Computed values

We ran DD-PBE0 on interstitial H in amorphous In-Ga-Mg oxide (In:Ga:Mg = 1:1:1) (remark: a learned potential made the glass; leaves out levels buried in the valence band) and found that its site-to-site standard deviation of the filled Kohn-Sham H level, q = -1 is 0.25 eV.